First-principles data

formula; case; method; outward displacement from the bulk position normal to the vicinal surface [Å]; mean bond strain with respect to the bulk crystal [%]
cobalt disilicide; B step (close-packed, with a triangular microfacet) on the (111) surface, CaF2 type, unreconstructed, intact Si-Co-Si terrace layer, step height 1 layer, vicinal plane (331), terrace width 7.6 Å, 3rd lowest-energy edge (PBEsol, midpoint μ), min. CN = 4 at Co, ΔN_Si = −1 per period vs. bulk + terraces, for Si with CN = 6 (r_cut = 2.76 Å); DFT (PBEsol); -0.11; -0.7